Q: What does r2SCAN give for Mg on Hf's site next to Ti on Hf's site in monoclinic HfO2 (P21/c) (net spin 0 μB at charge 0 and 1 μB at charge -1, in a metastable form at charge -1) (remark: one charge is never the lowest (negative U); the host also self-traps holes; such energies were too low in their lab check)?
A: The vertical excitation energy from the VBM to the defect level, initial charge state 0 is 4.03 eV.

Task: estimate the r2SCAN result for a vacancy of B in h-BN (P63/mmc) (net spin 1 μB at charge -2 and 0 μB at charge -3, in a metastable form at charge -3) (remark: an unsure charge correction; such energies were too low in their lab check).
Answer: vertical photoionization energy for electron emission from charge state -3 0.89 eV and vertical PL energy, valence band hole captured by the defect at q = -3 3.89 eV

Task: estimate the r2SCAN result for the C self-interstitial in 3C-SiC (F-43m) (overall spin moment 1 μB when the defect charge is +1, 2 μB when it is 0) (remark: the spin is unsure; such energies were too low in their lab check).
Answer: vertical photoionization energy for electron emission from charge state 0 0.84 eV and vertical PL energy, valence band hole captured by the defect at q = 0 0.88 eV

Q: What does HSE06 give for Ca at the Ga position in β-Ga2O3 (C2/m) (Ga site surrounded by 6 O atoms averaging 2.00 Å away, m_tot(q = +1) = 2 μB, m_tot(q = 0) = 1 μB, q = 0 not in its ground-state configuration) (remark: the host also self-traps holes; such energies were too low in their lab check)?
A: The vertical excitation energy from the VBM to the defect level, initial charge state +1 is 1.69 eV.

Task: estimate the r2SCAN result for Rh at the Ti position in rutile TiO2 (P42/mnm) (net spin moment of 2 μB for the +1 charge state and 1 μB for the 0, metastable (not ground-state) structure at +1 and 0) (remark: depends on the cell's size; the host also self-traps holes; such energies were too low in their lab check).
Answer: vertical excitation energy from the VBM to the defect level, initial charge state +1 1.00 eV

Task: estimate the HISS result for a substitutional Au dopant adjacent to a substitutional Ga dopant in diamond cubic Si (Fd-3m) (overall spin moment 1 μB when the defect charge is -1, 0 μB when it is -2) (remark: such values missed their lab check).
Answer: vertical photoionization energy for electron emission from charge state -2 0.27 eV and vertical PL energy, valence band hole captured by the defect at q = -2 1.15 eV

Task: estimate the DD-r²SCAN result for C at the O position in c-In2O3 (overall spin moment 0 μB when the defect charge is +6, 1 μB when it is +5) (remark: it has rearranged away from the named sites; one charge is never the lowest (negative U); an unsure charge correction; such values missed their lab check).
Answer: vertical photoionization energy for electron emission from charge state +5 2.41 eV

Q: What does HSE06 give for interstitial Cu in alpha-Al2O3 (R-3c) (net spin 1 μB at charge 0 and 0 μB at charge -1, in a metastable form at charge -1) (remark: one charge is never the lowest (negative U); such energies were too low in their lab check)?
A: The vertical photoionization energy for electron emission from charge state -1 is 2.40 eV and the vertical PL energy, valence band hole captured by the defect at q = -1 is 5.72 eV.

Task: estimate the DD-r²SCAN result for C on O's site in monoclinic ZrO2 (P21/c) (on the O site with 4 Zr neighbours at a mean 2.21 Å, net spin 0 μB at charge 0 and 1 μB at charge -1, in a metastable form at charge 0) (remark: one charge is never the lowest (negative U); a lower electronic state was found; such values missed their lab check).
Answer: vertical photoionization energy for electron emission from charge state -1 4.98 eV

Task: estimate the r2SCAN result for As at the Ga position in cubic GaP (overall spin moment 0 μB when the defect charge is 0, 1 μB when it is -1) (remark: such energies were too low in their lab check).
Answer: vertical photoionization energy for electron emission from charge state -1 0.62 eV and vertical PL energy, valence band hole captured by the defect at q = -1 1.23 eV

Task: estimate the HSE06 result for Mg at the Hf position adjacent to an O vacancy defect in HfZrO4 (Pc) (2Hf+1Zr-coordinated O site (mean 2.11 Å), net spin polarization 1 μB in the +1 charge state and 0 μB in the 0 charge state) (remark: one charge is never the lowest (negative U); the host also self-traps holes; such energies were too low in their lab check).
Answer: vertical excitation energy from the VBM to the defect level, initial charge state +1 2.14 eV

Q: What does DD-r²SCAN give for Os at the Zn position in wurtzite ZnO (P63mc) (spin state with total moment 2 μB for defect charge +2 and 3 μB for defect charge +1, metastable form of the defect at charge +2) (remark: a lower electronic state was found; the spin is unsure; such values missed their lab check)?
A: The vertical photoionization energy for electron emission from charge state +1 is 2.18 eV and the vertical PL energy, valence band hole captured by the defect at q = +1 is 1.17 eV.

Q: What does HISS give for Mo at the Ge position in rutile GeO2 (P42/mnm) (overall spin moment 2 μB when the defect charge is 0, 3 μB when it is -1) (remark: such values missed their lab check)?
A: The vertical photoionization energy for electron emission from charge state -1 is 1.84 eV and the vertical PL energy, valence band hole captured by the defect at q = -1 is 3.19 eV.

Q: What does HSE06 give for vanadium at the Y position in cubic Y2O3 (Ia-3) (Y site with 6 O ligands, mean bond length 2.28 Å, net spin moment 1 μB when the charge is +3 and 0 μB when it is +2) (remark: the host also self-traps holes; such energies were too low in their lab check)?
A: The vertical excitation energy from the VBM to the defect level, initial charge state +3 is 1.64 eV.

Q: What does HSE06 give for W at the In position adjacent to the F interstitial in InGaZnO4 (P2/m) (cation-ordered structure, In site coordinated by 6 O, average distance 2.19 Å, total magnetic moment 0 μB for q = +2 and 1 μB for q = +1, metastable configuration for q = +1) (remark: such energies were too low in their lab check)?
A: The vertical photoionization energy for electron emission from charge state +1 is 1.71 eV and the vertical PL energy, valence band hole captured by the defect at q = +1 is 1.31 eV.

Q: What does DD-r²SCAN give for Sn at the Ga position adjacent to an As vacancy defect in ZB GaAs (overall spin moment 0 μB when the defect charge is 0, 1 μB when it is -1) (remark: the same atoms are lower as another defect; such values missed their lab check)?
A: The vertical photoionization energy for electron emission from charge state -1 is 0.60 eV and the vertical PL energy, valence band hole captured by the defect at q = -1 is 0.74 eV.